With hybrid DFT (HSE06), we obtain for the carbon–magnesium complex (CO–MgAl) in alpha-alumina in R3̄c (charge 0, spin 1/2, about C1 symmetry, nucleus: O with 3 Al at 1.82 to 2.06 Å and 1 Mg at 2.05 Å, 2.54 Å from the atom with the most spin) a p-orbital spin population in the atom's PAW sphere of 0.044 electrons.

With HISS, we obtain for interstitial O near the interface of SiO2 on 4H-SiC(11-20) (1.0 Å into the amorphous SiO2 from interface 2, bonded to 2 Si at charge +2, bonded to 2 Si at charge -2) (remark: one site in one model; includes a wider rearrangement of the stack; the defect moves or rebonds away from this site; its depth differs with its charge; the same calculation in HSE06 missed its lab check) a defect effective U parameter centered on charge state +1 of 0.00 eV.

With RPBE//rev-vdW-DF2, we obtain for the reaction HI* → H* + I* on Si-terminated tetragonal MoSi2(112) precovered with 14.5 O per nm² (1.24 nm² cell) (remark: the surface itself rearranges; the layer rearranges into a lower form than its reference; the layer has a lower arrangement that the search missed; may include a further rebuilding of the surface) an Ea,rev (from separately adsorbed products) of 2.74 eV.

With rev-vdW-DF2//r2SCAN+rVV10, we obtain for the reaction Al(CH3)3(g) → Al(CH3)2* + CH3* (dissociative adsorption; Al(CH3)2 goes to the N rest atom and CH3 to the Al adatom) at an adatom and the nearest rest atom (bare Al and bare N) on 2×2 Al adatom structure of clean AlN(0001̄) (in-plane supercell area 1.00 nm²) (remark: not checked against measurements) an adsorption energy of the reactant before it reacts (negative values mean binding) of -3.13 eV.

With r2SCAN ΔSCF, we obtain for the vacancy–vacancy complex (VGa–VSb) in zincblende gallium antimonide (charge -2, atom: Ga with 3 Sb at 2.61 to 2.62 Å, 3.2 Å from the defect) (remark: such values missed their lab check, which had only other elements; one k-point can split like atoms by about 0.3 eV) an initial-state term of ΔEB(Ga 2p) (defective minus perfect crystal) of 0.25 eV.

Calculations on In on Si's site next to interstitial Ni in diamond cubic Si in Fd-3m (charge 0, spin 1/2, about Cs symmetry, nucleus: Ni with 5 Si at 2.27 to 2.37 Å and 1 In at 2.53 Å, part of the defect and with the most spin) with PBEsol on HSE06 geometries (remark: transition-metal guests' couplings missed their lab check; the orbital term is left out, and may be large) yield a ⁶¹Ni anisotropic hyperfine interaction constant b (A∥ = a + 2b) of 14.9 MHz.

With CCSD(T)//ωB97X-D3(BJ), we obtain for the gas-phase protolysis Ti(NH2)Br3 + NH3 → Ti(NH2)2Br2 + HBr (remark: the same calculation in ωB97M-V missed its lab check on activation energies; the saddle lies below the separated products; its basis overbinds saddles with such heavy atoms, so the barrier is probably too low) a ΔH‡ (298 K, singlet path, vs. separated reactants) of 55.0 kJ mol⁻¹.

Calculations on one impact of a neutral 25 eV Ar atom on one-layer-thick 2D WSe₂ (incident along the normal, aimed at a point 0.1 Å from the highest W atom, on a line that passes 1.84 Å from Se at the top and 1.87 Å from Se at the top, slab at 0 K, at the moment of the greatest force on the projectile) with PBEsol on r2SCAN geometries (remark: not checked against measurements; one trajectory, not a mean) yield a potential energy with respect to the substrate at rest and the projectile at infinite separation of 15.81 eV.

Calculations on the reaction Si2H6* → 2 SiH3* on Si-terminated CoSi2(111) precovered with 3.4 (EtCp) per nm² (slab cell with a surface area of 1.49 nm²) with optB88-vdW//rev-vdW-DF2 (remark: the same calculation in rev-vdW-DF2 missed its lab check on clean surfaces' barriers; the layer has a lower arrangement that the search missed; DFT didn't follow the whole path; the clean surface's cell may differ in width) yield a change in transition-state energy from the clean surface, with both energies relative to the gas of 1.26 eV.

Calculations on an isolated Co adatom on Cu(111) covered with 0.25 ML of I with RPBE (remark: not checked against measurements; the search for paths was incomplete; the added element's arrangement is assumed) yield a lowest-barrier direction's hop activation energy of 0.124 eV.

With r2SCAN on HSE06 geometries, we obtain for Mn on Ga's site next to P on N's site in wurtzite GaN in P63mc (charge +1, spin 3/2, about Cs symmetry, nucleus: Ga with 4 N at 1.92 to 1.99 Å, 2.92 Å from the atom with the most spin) (remark: the isotropic part lacks core polarization; in a test radical the isotropic part was over 25% off the all-electron value) a gallium-69 contact hyperfine constant of 20.7 MHz and a ⁶⁹Ga anisotropic hyperfine parameter b (A∥ = a + 2b) of 1.19 MHz.

With hybrid DFT (HSE06), we obtain for S on O's site next to Zr on Si's site in α-quartz SiO2 in P3221 (in its lowest form at each charge) (remark: not checked against measurements) a (+1/0) CTL above the VBM of 2.12 eV, a pressure coefficient of ε(+1/0) − EV of 136 meV/GPa and a pressure coefficient of EC − ε(+1/0) of -30 meV/GPa.

With RPBE on r2SCAN+rVV10 geometries, we obtain for one Zr atom on a free-standing octahedral (1T) ZrS₂ monolayer missing one S atom from its upper face (remark: not checked against measurements; a trap on the path costs more to leave) a permeation barrier through the sheet from the upper side, relative to the adsorption site where the atom lands of 1.00 eV and an Ea for penetration of the sheet from below, from the landing site of 1.71 eV.

Calculations on H loss from Si₃H₈* to give SiH₃SiH₂SiH₂* and H* on the Si-terminated (101̄2) facet of TaSi₂ already carrying 6.5 I adatoms per nm² (slab cell with a surface area of 1.53 nm²) with optB88-vdW//rev-vdW-DF2 (remark: the same calculation in rev-vdW-DF2 missed its lab check on clean surfaces' barriers; the surface itself rearranges; an adsorbed state may be short-lived; the search may have missed a lower arrangement of the layer; the barrier may be far too high, as the top wasn't joined to the reactant; no saddle, as the path falls straight to the products; further bonds break past the saddle) yield a maximum energy along the proposed path relative to the separately adsorbed products of 1.14 eV.

Calculations on substitutional rhenium on the titanium site (ReTi) in rutile (titanium dioxide) (charge 0, spin 3/2, about D2h symmetry, nucleus: Ti with 6 O at 1.93 to 1.99 Å, 3.57 Å from the atom with the most spin, mean of 4 alike) with r2SCAN on HSE06 geometries (remark: hardly checked against measurements for such a metal; the orbital term is left out, and may be large; in a test radical the isotropic part was over 25% off the all-electron value) yield an A_dip(⁴⁷Ti) (A∥ = A_iso + 2A_dip) of -0.27 MHz.

With transition-state theory on r2SCAN+rVV10, we obtain for one N2 molecule in amorphous phase of La₂Si₂O₇ (diffusion bottleneck in a single cell, its center 1.74 Å from the closest atom of the guest-free glass, closest contact d(N–O) = 2.43 Å) (remark: not checked against measurements; a learned potential made the glass; bonds of the glass change; what the saddle joins is unconfirmed; a lower path may be missing; the top is approximate, as no saddle converged; uncertain by an order of magnitude or more; a real film may be far more permeable) a log10 permeability coefficient (mol m⁻¹ s⁻¹ Pa⁻¹) for that cell at 25 °C, dilute gas of -57.8, a log10 permeability coefficient (mol m⁻¹ s⁻¹ Pa⁻¹) for that cell at 200 °C, dilute gas of -42.3, a log10 permeability coefficient (mol m⁻¹ s⁻¹ Pa⁻¹) for that cell at 400 °C, dilute gas of -34.3 and a log10 permeability coefficient (mol m⁻¹ s⁻¹ Pa⁻¹) for that cell at 900 °C, dilute gas of -26.2.

Calculations on N_O near the a-SiO₂/a-InGaZnO₄ interface (3.0 Å from interface 1 in a-InGaZnO₄, coordinated by 1 Ga, 1 In and 2 Zn) with hybrid DFT (HSE06) (remark: one site in one model; shallow levels aren't counted; includes a wider rearrangement of the stack; a more oxidized form may be more stable) yield a preferred charge state for a Fermi level at the valence band top of amorphous InGaZnO₄ of 5 e and a stable charge state at the CBM of amorphous InGaZnO₄ of -1 e.

With hybrid DFT (HSE06), we obtain for the strontium–vacancy complex (SrHf–VO) in m-hafnium oxide (on O bonded to 3 Hf at 2.08 Å on average, magnetization 1 μB per cell at charge +1 and 0 μB per cell at charge 0) (remark: one charge is never the lowest (negative U)) a total mass-weighted distortion ΔQ (+1/0) of 3.04 amu^½ Å and a maximum atomic displacement between charge states +1 and 0 of 0.31 Å.

With DFT (r2SCAN), we obtain for an O vacancy with added F near the interface of amorphous ZrO2 on amorphous Al2O3 (0.9 Å into the amorphous Al2O3 from interface 1) (remark: one site in one model; includes a wider rearrangement of the stack; a lower structure may be missing; not checked against measurements) a binding energy (positive if bound) relative to interstitial F 5.5 Å into the amorphous Al₂O₃, Fermi level at the VBM of amorphous ZrO₂ of 2.04 eV and a binding energy relative to interstitial F 5.5 Å into amorphous Al₂O₃, bound positive, midgap Fermi level of amorphous ZrO₂ of 2.04 eV.

With LAK on r2SCAN geometries, we obtain for an O atom (bonded to 1 In, 1 Ga and 1 Zn; 3.90 Å from the defect) at an O vacancy holding two H (charge +2; as one H on metal and a hydroxyl; the missing O was bonded to 2 In and 2 Zn; nearest metals In at 2.1 Å, In at 2.1 Å, Zn at 2.2 Å, Zn at 2.5 Å and Ga at 3.4 Å) in a-InGaZnO₄ (cooling rate 3 K/ps) (remark: such values missed their lab check; a learned potential made the glass) a nuclear quadrupole coupling constant C_Q of ¹⁷O of -2.78 MHz.

With HISS, we obtain for F at an O vacancy near the interface of HfO₂/SiO₂ on Si(001) (structural model 2) (0.0 Å deep in Si, interface 1, top SiO₂/Si(001) interface) (remark: one site in one model; not checked against measurements) a dissociation energy for release of a free F atom, defect charge q = 0 in both initial and final states of 4.00 eV, a binding energy referenced to a single F atom in vacuum (p-type limit with EF at the Si VBM, positive for exothermic binding) of 5.25 eV, a fluorine binding energy referenced to the free atom for a Fermi level in the middle of the silicon band gap (positive when bound) of 4.55 eV and an E_bind (isolated F atom reference, EF = E_CBM(Si), > 0 if bound) of 4.40 eV.

With ωB97M-V on a saddle from the learned potential OrbMol-v2, we obtain for the gas-phase reaction Ti(N(CH3)2)4 + SiH3NHSiH3 → Ti(N(SiH3)2)(N(CH3)2)3 + HN(CH3)2 (second reactant: a molecular model of an imide bridge; surface modeled: silicon nitride) (remark: not checked against measurements; DFT didn't confirm this saddle) an electronic energy of the transition structure in step 1 of the 2-step singlet mechanism referenced to the isolated reactants of 20.3 kJ mol⁻¹.

With r2SCAN ΔSCF on r2SCAN+rVV10 geometries, we obtain for an N atom (bonded to 2 C, and to Ge of the surface) of intact adsorbed pyridine on Si0.5Ge0.5(100)-(2×1), with one Cl on each dimer atom (coverage 0.82 per nm²) (remark: one random arrangement of the alloy; a bond of the surface opens; less sure, as electrons probably drifted into a level that the hole pulls down) an EB(N 1s) (adsorbate-free surface E_vac = 0, calibrated to one experimental line) of 406.26 eV.

With r2SCAN+rVV10, we obtain for wurtzite ZnO with 25% Li and 25% Al on the cation sublattice (stress-free, single Zn₂₄Li₁₂Al₁₂O₄₈ special quasirandom structure, collective polarization reversal through the hexagonal-BN-like intermediate) (remark: this method missed its lab check; real films switch at far lower fields) an Ec,int from the path's maximum slope, forward direction of 15.3 MV/cm and an intrinsic coercive field for backward switching, from the steepest slope of the energy path of 16.2 MV/cm.